Simulation summary

Task: estimate the r2SCAN+rVV10 result for α-zirconium diiodide [P2_1/m, monoclinic].
Answer: CB effective mass mn* within the layers 0.72 m0, electron DOS effective mass 3.1 m0, effective density of states for electrons at T = 300 K 1.4e+20 cm⁻³, energy offset of the second conduction band from the first 0.04 eV, valence-band hole effective mass 0.89 m0 and in-plane hole effective mass 0.90 m0

Task: estimate the r2SCAN+rVV10 result for silicon diselenide (SiSe2) [P2_1/c, monoclinic].
Answer: CB effective mass mn* within the layers 0.44 m0, electron DOS effective mass 1.1 m0, effective density of states for electrons at T = 300 K 3e+19 cm⁻³, energy offset of the second conduction band from the first 0.00 eV, valence-band hole effective mass 2.2 m0 and in-plane hole effective mass 1.5 m0

Task: estimate the r2SCAN+U+rVV10 result for NiO4Te [Imma, orthorhombic].
Answer: CB effective mass mn* within the layers 0.33 m0, electron DOS effective mass 0.41 m0, effective density of states for electrons at T = 300 K 6.5e+18 cm⁻³, energy offset of the next same-spin conduction band 0.91 eV, valence-band hole effective mass 2.2 m0 and in-plane hole effective mass 1.5 m0

Task: estimate the r2SCAN+rVV10 result for H4I5Np [P1, triclinic].
Answer: CB effective mass mn* within the layers 3.0 m0, electron DOS effective mass 2.8 m0, effective density of states for electrons at T = 300 K 1.2e+20 cm⁻³, energy offset of the next same-spin conduction band 0.51 eV, ΔE from CBM to opposite-spin CBM 0.03 eV and valence-band hole effective mass 18 m0

Task: estimate the r2SCAN+rVV10 result for InSe2 [C2/m, monoclinic].
Answer: CB effective mass mn* within the layers 0.20 m0, electron DOS effective mass 0.21 m0, effective density of states for electrons at T = 300 K 2.4e+18 cm⁻³, energy offset of the second conduction band from the first 1.58 eV, valence-band hole effective mass 0.54 m0 and in-plane hole effective mass 0.43 m0

Q: What does r2SCAN+rVV10 give for AuPS2 [Pm, monoclinic]?
A: The CB effective mass mn* within the layers is 0.28 m0, the electron DOS effective mass is 0.80 m0, the effective density of states for electrons at T = 300 K is 1.8e+19 cm⁻³, the energy offset of the second conduction band from the first is 1.60 eV, the valence-band hole effective mass is 0.88 m0 and the in-plane hole effective mass is 0.59 m0.

Q: What does r2SCAN+rVV10 give for ClGaO2Sn [P2_1/m, monoclinic]?
A: The CB effective mass mn* within the layers is 0.96 m0, the electron DOS effective mass is 2.2 m0, the effective density of states for electrons at T = 300 K is 7.9e+19 cm⁻³, the energy offset of the second conduction band from the first is 0.92 eV, the valence-band hole effective mass is 2.1 m0 and the in-plane hole effective mass is 3.3 m0.

Q: What does r2SCAN+U+rVV10 give for VIBr [P21/m]?
A: The CB effective mass mn* within the layers is 2.3 m0, the electron DOS effective mass is 6.6 m0, the effective density of states for electrons at T = 300 K is 4.2e+20 cm⁻³, the energy offset of the next same-spin conduction band is 0.00 eV, the valence-band hole effective mass is 11 m0 and the in-plane hole effective mass is 7.3 m0.

Q: What does r2SCAN+rVV10 give for scandium oxyiodide (ScOI) [C2/m, monoclinic]?
A: The CB effective mass mn* within the layers is 1.3 m0, the electron DOS effective mass is 3.6 m0, the effective density of states for electrons at T = 300 K is 1.7e+20 cm⁻³, the energy offset of the second conduction band from the first is 0.01 eV, the valence-band hole effective mass is 0.78 m0 and the in-plane hole effective mass is 0.52 m0.

Task: estimate the r2SCAN+rVV10 result for Lu2O13Te5 [P-1, triclinic].
Answer: CB effective mass mn* within the layers 1.4 m0, electron DOS effective mass 1.2 m0, effective density of states for electrons at T = 300 K 3.5e+19 cm⁻³, energy offset of the second conduction band from the first 0.20 eV, valence-band hole effective mass 2.3 m0 and in-plane hole effective mass 2.8 m0

Task: estimate the r2SCAN+rVV10 result for F18P2SrXe3 [C2/m, monoclinic].
Answer: CB effective mass mn* within the layers 3.5 m0, electron DOS effective mass 2.9 m0, effective density of states for electrons at T = 300 K 1.2e+20 cm⁻³, energy offset of the second conduction band from the first 0.16 eV, in-plane hole effective mass 48 m0 and mdh* 21 m0

Q: What does r2SCAN+rVV10 give for chromium sulfide bromide (CrSBr) [Pmmn, orthorhombic]?
A: The CB effective mass mn* within the layers is 0.45 m0, the electron DOS effective mass is 3.5 m0, the effective density of states for electrons at T = 300 K is 1.6e+20 cm⁻³, the energy offset of the next same-spin conduction band is 0.00 eV, the ΔE from CBM to opposite-spin CBM is 1.02 eV and the valence-band hole effective mass is 1.1 m0.

Q: What does r2SCAN+rVV10 give for Cl8Ge2InNa [P-1, triclinic]?
A: The CB effective mass mn* within the layers is 2.7 m0, the electron DOS effective mass is 5.0 m0, the effective density of states for electrons at T = 300 K is 2.8e+20 cm⁻³, the energy offset of the second conduction band from the first is 1.04 eV, the valence-band hole effective mass is 2.1 m0 and the in-plane hole effective mass is 2.6 m0.

Q: What does r2SCAN+U+rVV10 give for C6H18N2O10Te2V2 [P2_1/c, monoclinic]?
A: The CB effective mass mn* within the layers is 8.8 m0, the electron DOS effective mass is 13 m0, the effective density of states for electrons at T = 300 K is 1.1e+21 cm⁻³, the energy offset of the second conduction band from the first is 0.00 eV, the valence-band hole effective mass is 6.1 m0 and the in-plane hole effective mass is 4.0 m0.

Task: estimate the r2SCAN+rVV10 result for AlO3Sb [P2_12_12_1, orthorhombic].
Answer: CB effective mass mn* within the layers 1.8 m0, electron DOS effective mass 3.0 m0, effective density of states for electrons at T = 300 K 1.3e+20 cm⁻³, energy offset of the second conduction band from the first 0.00 eV, valence-band hole effective mass 5.1 m0 and in-plane hole effective mass 5.3 m0

Q: What does r2SCAN+rVV10 give for F16Sn6Ti [C2/c, monoclinic]?
A: The CB effective mass mn* within the layers is 45 m0, the electron DOS effective mass is 29 m0, the effective density of states for electrons at T = 300 K is 4e+21 cm⁻³, the energy offset of the second conduction band from the first is 0.00 eV, the valence-band hole effective mass is 3.6 m0 and the in-plane hole effective mass is 3.8 m0.

Task: estimate the r2SCAN meta-GGA result for Lu(IO3)3 [P21/c].
Answer: CB effective mass mn* within the layers 2.8 m0, electron DOS effective mass 4.8 m0, effective density of states for electrons at T = 300 K 2.6e+20 cm⁻³, energy offset of the second conduction band from the first 0.00 eV, valence-band hole effective mass 9.7 m0 and in-plane hole effective mass 12 m0

Task: estimate the r2SCAN+rVV10 result for Cl6MgU [C2/m, monoclinic].
Answer: CB effective mass mn* within the layers 9.8 m0, electron DOS effective mass 11 m0, effective density of states for electrons at T = 300 K 9.8e+20 cm⁻³, energy offset of the next same-spin conduction band 0.00 eV, ΔE from CBM to opposite-spin CBM 0.82 eV and valence-band hole effective mass 16 m0

Q: What does r2SCAN+rVV10 give for Cl6HfHg3S2 [P2_1/c, monoclinic]?
A: The CB effective mass mn* within the layers is 0.79 m0, the electron DOS effective mass is 0.79 m0, the effective density of states for electrons at T = 300 K is 1.8e+19 cm⁻³, the energy offset of the second conduction band from the first is 0.00 eV, the valence-band hole effective mass is 3.3 m0 and the in-plane hole effective mass is 5.9 m0.

Task: estimate the r2SCAN+rVV10 result for DyCl3 [Cmcm].
Answer: CB effective mass mn* within the layers 1.1 m0, electron DOS effective mass 1.2 m0, effective density of states for electrons at T = 300 K 3.1e+19 cm⁻³, energy offset of the second conduction band from the first 0.25 eV, valence-band hole effective mass 1.3 m0 and in-plane hole effective mass 0.95 m0

Task: estimate the r2SCAN+U+rVV10 result for Mn2O6Ti [C2/m, monoclinic].
Answer: CB effective mass mn* within the layers 2.6 m0, electron DOS effective mass 4.4 m0, effective density of states for electrons at T = 300 K 2.3e+20 cm⁻³, energy offset of the next same-spin conduction band 0.01 eV, valence-band hole effective mass 3.9 m0 and in-plane hole effective mass 3.5 m0

Q: What does r2SCAN+rVV10 give for In4Se3S [Pmn21]?
A: The CB effective mass mn* within the layers is 0.48 m0, the electron DOS effective mass is 0.56 m0, the effective density of states for electrons at T = 300 K is 1e+19 cm⁻³, the energy offset of the second conduction band from the first is 0.52 eV, the valence-band hole effective mass is 0.67 m0 and the in-plane hole effective mass is 0.64 m0.

Task: estimate the r2SCAN+rVV10 result for CrSbSe3 [P21/m].
Answer: CB effective mass mn* within the layers 0.52 m0, electron DOS effective mass 0.68 m0, effective density of states for electrons at T = 300 K 1.4e+19 cm⁻³, energy offset of the next same-spin conduction band 0.04 eV, ΔE from CBM to opposite-spin CBM 0.71 eV and valence-band hole effective mass 0.53 m0

Task: estimate the r2SCAN+rVV10 result for Cu(HSeO3)2·2H2O [P21/c].
Answer: CB effective mass mn* within the layers 36 m0, electron DOS effective mass 24 m0, effective density of states for electrons at T = 300 K 2.9e+21 cm⁻³, energy offset of the next same-spin conduction band 1.88 eV, valence-band hole effective mass 18 m0 and in-plane hole effective mass 14 m0

Task: estimate the r2SCAN+rVV10 result for I2Te2Th [C2/m, monoclinic].
Answer: CB effective mass mn* within the layers 0.42 m0, electron DOS effective mass 1.5 m0, effective density of states for electrons at T = 300 K 4.4e+19 cm⁻³, energy offset of the second conduction band from the first 0.66 eV, valence-band hole effective mass 1.4 m0 and in-plane hole effective mass 2.1 m0

Q: What does r2SCAN+rVV10 give for PtSe4Te [C2/m, monoclinic]?
A: The CB effective mass mn* within the layers is 0.36 m0, the electron DOS effective mass is 0.86 m0, the effective density of states for electrons at T = 300 K is 2e+19 cm⁻³, the energy offset of the second conduction band from the first is 0.78 eV, the valence-band hole effective mass is 0.52 m0 and the in-plane hole effective mass is 0.47 m0.

Q: What does r2SCAN+rVV10 give for At3La [Cmcm, orthorhombic]?
A: The CB effective mass mn* within the layers is 1.2 m0, the electron DOS effective mass is 1.6 m0, the effective density of states for electrons at T = 300 K is 5.3e+19 cm⁻³, the energy offset of the second conduction band from the first is 0.10 eV, the valence-band hole effective mass is 0.54 m0 and the in-plane hole effective mass is 0.42 m0.

Task: estimate the r2SCAN+U result for CoMo2Sb2O10 [C2/c].
Answer: CB effective mass mn* within the layers 2.3 m0, electron DOS effective mass 2.3 m0, effective density of states for electrons at T = 300 K 8.8e+19 cm⁻³, energy offset of the next same-spin conduction band 0.17 eV, ΔE from CBM to opposite-spin CBM 0.18 eV and valence-band hole effective mass 3.2 m0

Q: What does r2SCAN meta-GGA give for AuF6Pd [P2_1/c, monoclinic]?
A: The CB effective mass mn* within the layers is 2.7 m0, the electron DOS effective mass is 6.0 m0, the effective density of states for electrons at T = 300 K is 3.7e+20 cm⁻³, the energy offset of the next same-spin conduction band is 0.92 eV, the valence-band hole effective mass is 1.8 m0 and the in-plane hole effective mass is 1.2 m0.

Q: What does r2SCAN+rVV10 give for CH4LiO3P [P2_1/c, monoclinic]?
A: The CB effective mass mn* within the layers is 0.61 m0, the electron DOS effective mass is 0.62 m0, the effective density of states for electrons at T = 300 K is 1.2e+19 cm⁻³, the energy offset of the second conduction band from the first is 1.12 eV, the valence-band hole effective mass is 5.0 m0 and the in-plane hole effective mass is 3.4 m0.

Q: What does r2SCAN+rVV10 give for AtGdTe [Pmmn, orthorhombic]?
A: The CB effective mass mn* within the layers is 1.3 m0, the electron DOS effective mass is 2.4 m0, the effective density of states for electrons at T = 300 K is 9.4e+19 cm⁻³, the energy offset of the next same-spin conduction band is 0.00 eV, the valence-band hole effective mass is 0.65 m0 and the in-plane hole effective mass is 0.47 m0.

Q: What does r2SCAN+rVV10 give for lead(II) oxide (PbO) [Cmcm, orthorhombic]?
A: The CB effective mass mn* within the layers is 0.34 m0, the electron DOS effective mass is 0.73 m0, the effective density of states for electrons at T = 300 K is 1.5e+19 cm⁻³, the energy offset of the second conduction band from the first is 1.29 eV, the valence-band hole effective mass is 0.80 m0 and the in-plane hole effective mass is 0.59 m0.